1. α-quartz SiO2(10-10) with 7.6 vicinal silanols per nm², etch step (*O)3SiF + HCl(g) → (*O)2SiClF + *OH (HCl breaking the Si-O back bond), 1.31 nm² cell: HSE06-D3(BJ)//r2SCAN+rVV10 (remark: not checked against measurements) energy change on adsorption of the intact reactant (negative if bound) -0.51 eV, reaction energy from separated reactants to product 0.21 eV